First-principles data

At the r²SCAN level, Mg$_{14}$CrSn [Amm2, no. 38] shows an average volume per atom of 22.0 A^3/atom.

According to r²SCAN, yttrium zirconate (Y$_{2}$Zr$_{2}$O$_{7}$) [C2/m, no. 12] has an average volume per atom of 16.3 A^3/atom.

At the r²SCAN level, CaCoRuC$_{2}$ [I$\bar{4}$m2, no. 119] shows an average volume per atom of 12.8 A^3/atom.

At the r2SCAN+rVV10 level, Ge3BrCl5 [C2/m] shows an average volume per atom of 27.3 A^3/atom.